Computed values

| formula | system | method | remark | eQV_zz/h at the ¹⁷O nucleus [MHz] | N↑ − N↓ in the atom's Voronoi cell [electrons] |
|---|---|---|---|---|---|
| monoclinic Ga2O3 | pair made of O-site C and an O vacancy, charge -1, spin 1/2, on the O site with 3 Ga at a mean 1.91 Å and the O site with 4 Ga at a mean 2.01 Å, about Cs symmetry, nucleus: O with 3 Ga at 1.84 to 1.94 Å, 3.27 Å from the atom with the most spin, mean of 2 alike | r2SCAN on HSE06 geometries | this charge is never the stable one | 4.83 | 0.024 |